Calculated properties

At the r2SCAN+D3(BJ) level, H₃Nb₂Se₆Ta (Cm) shows a bulk modulus K of 54 GPa.
At the TASK level, a (100) slab of BaGe₂IrRu (I4̄m2) (4.3 Å thin film) (remark: doubtful) shows a density of states within about 0.2 eV of the Fermi energy of 0.800 states/eV per atom.
According to PET-OMAD-S (machine-learned potential), a neutral Se vacancy (site 2 of 4) in CdHg₄SSe₄ (Imm2) (30-atom supercell, elemental reference states) has a ΔEf of 1.79 eV.
At the HSE06 level, a slab cut parallel to the (110) plane of lanthanum dititanate (thickness t ≈ 12 Å (ordered-cell indices), Se substitution at the outermost O sites) shows an ionization potential of 6.86 eV.
According to r2SCAN+D3(BJ)-ATM, neutral antisite Au on the Hf sublattice in AuHf₃N (Pm3̄m) (40 atoms/cell) has a density of states within about 0.4 eV of the Fermi energy of 0.497 states/eV per atom.
At the r2SCAN-L level, Ga at the In position in InLa₂Pt₂ (P4/mbm) (1 in every 6 substituted) (remark: doubtful: it includes the strain energy of another functional's geometry) shows a substitutional energy of 0.34 eV.
At the PBEsol level, a neutral S interstitial in BeY3CrS7 (P63) (24-atom cell, from the pure elements) (remark: not the ground state) shows a ΔEf of 1.46 eV.
According to PBEsol, Co₂Fe₆Ni₆PdPt (Fmm2) has a density of states within about 0.4 eV of the Fermi energy of 0.931 states/eV per atom, a spin polarisation near the Fermi level of -41.89 %, a largest local magnetic moment (spin contribution) of 2.818 μ_B and a ΔE_mix vs. Pmm2 Fe₃CoPtNi₃ and Pmm2 Fe₃CoPdNi₃ of -1.545 meV atom⁻¹.
According to r2SCAN+D3(BJ), a (112̄0) slab of BrF₂Rb (R3̄m) (6.8 Å thin film) has an ionization potential of 6.15 eV.
At the MS1 level, W substituting for Hf in Hf2Si (I4/mcm) (1 in 16) shows a density of states within about 0.4 eV of the Fermi energy of 0.422 states/eV per atom.
According to rev-vdW-DF2, HfSeTe (P3̄m1) has a density of states within about 0.2 eV of the Fermi energy of 0.213 states/eV per atom.
According to HSE06, the (11-20) surface of BaRhO6I (P312) (10.5 Å film) has an EA of 4.09 eV.
According to r2SCAN, the (100) surface of B3N2P (I-4m2) (6.9 Å film) has a surface energy σ of 1.30 J/m^2.
According to MVS, a slab cut parallel to the (112̄0) plane of AlAuTi (~9 Å thick, outermost Al replaced by In) has a calculated band gap of 0.00 eV.
At the r2SCAN level, a (100) slab of manganese aluminum (Pmma) (21.3 Å thin film) (remark: doubtful) shows a workfunction of 4.63 eV.
According to r2SCAN, Au₂BiCu₂Sn (I4mm) has a density of states within about 0.2 eV of the Fermi energy of 0.301 states/eV per atom.
According to PBEsol, the (110) surface of BaVS3 (C2221) (17.2 Å film) has a density of states within about 0.2 eV of the Fermi energy of 0.618 states/eV per atom, a spin polarisation near the Fermi level of 71.65 % and a largest local magnetic moment (spin contribution) of 0.637 μ_B.
At the r2SCAN level, the (11-20) surface of InMnGaF6 (P312) (8.1 Å film) shows a magnetic moment per atom of 0.56 μ_B/atom.
According to LDA, Hg substituting for In (site 1 of 4) in In4GaAl2N7 (Cm) (1 in 8) (remark: doubtful: it includes the strain energy of another functional's geometry) has a substitutional energy of 3.17 eV.
According to PET-OMAD-S+D3(BJ) (machine-learned potential), a neutral Ga vacancy (site 4 of 4) in Ga₄In₄SSe₇ (P1) (32-atom supercell, elemental reference states) has a ΔEf of 1.84 eV.
At the PBEsol level, a neutral Ga vacancy in Ga₂La₆NO (Fm3̄m) (30-atom supercell, elemental reference states) shows a ΔEf of 3.12 eV.
According to r2SCAN, Pb substituting for Sc in zircon-type ScVO4 (I41/amd) (12.5% Pb) has a total spin moment per cell of 1 μ_B and a largest local magnetic moment (spin contribution) of 0.225 μ_B.
At the HSE06+D3 level, a 2D sheet of In₈S₂Se₅Te (Pm) (1L nanosheet) (remark: doubtful) shows an ionization potential of 6.35 eV.
According to RS-DDH, a neutral S vacancy (next to 1 Be, 1 Cd and 2 Zn) in Be₂Cd₂S₇Zn₃ (Cm) (42 atoms/cell) has a calculated largest energy gap near the Fermi level of 3.291 eV and a calculated energy gap between occupied and unoccupied states of 3.291 eV.
According to r2SCAN, Se at the Cl position in Cl₆LiLuRb₂ (Fm3̄m) (x_Se = 8.33%) (remark: doubtful) has a largest local magnetic moment (spin contribution) of 0.597 μ_B.
At the r2SCAN level, a (110) slab of In₄PtSr (Cmcm) (8.8 Å thin film) shows a surface energy σ of 0.84 J/m^2.
At the LDA level, the (100) surface of Ga2Al3O8 (C2/m) (9.0 Å film) shows a workfunction of 7.16 eV.
According to HSE06, Fe substituting for In in Pd3In (Pm-3m) (1 in 8) has a density of states within about 0.4 eV of the Fermi energy of 0.531 states/eV per atom, a spin polarisation near the Fermi level of -8.54 %, a total spin moment per cell of 4.284 μ_B and a largest local magnetic moment (spin contribution) of 3.885 μ_B.
At the HSE06 level, a 2D sheet of FeS₆Ta₂ (C2/m) (1L nanosheet) (remark: doubtful) shows a calculated band gap of 0.40 eV.
At the PBEsol level, the (100) surface of RbCu2I3 (Pnma) (13.9 Å film) shows an EA of 2.22 eV.
According to HSE12s, Hf at the Zr position in a sheet of I₂Se₂Zr (x_Hf = 25%) has an ionization potential of 6.41 eV.
At the r2SCAN level, Ca4SnGeTe6 (C2/m) shows a ΘD (elastic) of 243.2 K.